| formula | symmetry | system | theory | N(E) within ~0.2 eV of E_F [states/eV per atom] |
|---|---|---|---|---|
| InAu7Ge2 (indium gold germanide) | No. 139 | (100) surface plane, 8.7 Å thick | DFT-r2SCAN | 0.278 |